When CaIn2P2 [P63/mmc] (temperature: 600, bands: hse06, carriers: holes, doping: 19) is calculated with strained cells' levels (r2SCAN, without spin-orbit coupling), the holes' deformation potential is 3.9 eV.
We ran strained cells' levels (r2SCAN, without spin-orbit coupling) on monoclinic Cd₂Zn₂TeSe₃ [C2, #5] and found that its holes' deformation potential is 2.0 eV.
When Mg3SeS2 [P-3m1] (temperature: 600, bands: hse06, carriers: holes, doping: 19) is calculated with strained cells' levels (r2SCAN, without spin-orbit coupling), the holes' deformation potential is 3.9 eV.
We ran strained cells' levels (r2SCAN, without spin-orbit coupling) on BeCdGe2P4 [I-4] and found that its holes' deformation potential is 2.4 eV.
When tetragonal BaSiP₂ [I4̄2d, #122] (temperature: 600, bands: hse06, carriers: holes, doping: 19) is calculated with strained cells' levels (r2SCAN, without spin-orbit coupling), the holes' deformation potential is 2.2 eV.
When cubic antiperovskite Ca₃SbN (temperature: 600, bands: hse06, carriers: holes, doping: 19) is calculated with strained cells' levels (r2SCAN, without spin-orbit coupling), the holes' deformation potential is 2.3 eV.
When cubic Cd₃ZnSe₄ [P4̄3m, #215] is calculated with strained cells' levels (r2SCAN, without spin-orbit coupling), the holes' deformation potential is 1.8 eV.
We ran strained cells' levels (r2SCAN, without spin-orbit coupling) on orthorhombic Cs₂Te [Pnma, #62] and found that its holes' deformation potential is 1.2 eV.
When monoclinic Zn₂Ge₂AsP₃ [C2, #5] is calculated with strained cells' levels (r2SCAN, without spin-orbit coupling), the holes' deformation potential is 1.6 eV.
We ran strained cells' levels (r2SCAN, without spin-orbit coupling) on monoclinic Mg₂NbN₃ [P2₁/c, #14] (temperature: 600, bands: hse06, carriers: holes, doping: 19) and found that its holes' deformation potential is 2.3 eV.
We ran strained cells' levels (r2SCAN, without spin-orbit coupling) on monoclinic Cd₂ZnSe₃ [Cc, #9] and found that its holes' deformation potential is 1.9 eV.
When monoclinic HgZn₂Se₃ [Cc, #9] is calculated with strained cells' levels (r2SCAN, without spin-orbit coupling), the holes' deformation potential is 2.3 eV.